Calculated properties

AgPd6AuSn4 (space group C2/m) was studied in DFT-PBEsol, where its a-axis lattice constant equals 13.79 Å, its lattice constant b equals 4.550 Å, its cell parameter along the c axis equals 7.876 Å, its mass density equals 11.60 g/cm3, its mean distance to the closest neighbouring atom equals 2.708 Å and its lattice angle β of the conventional cell equals 124.7 °.
cubic SrNbO3 (-1.5% [110] uniaxial strain, lateral dimensions fixed) was studied in WC (remark: doubtful), where its average DOS within approximately ±0.2 eV of the Fermi level equals 0.243 states/eV per atom.
GePN3 (space group Amm2) (fixed SnPN3 cell) was studied in PBE0@PBE, where its calculated E_gap equals 2.19 eV.
Ba2TiSnO6 (space group P4/mmm) (at a pressure of 16 GPa) was studied in DFT-PBEsol, where its volume equals 12.2 A^3/atom.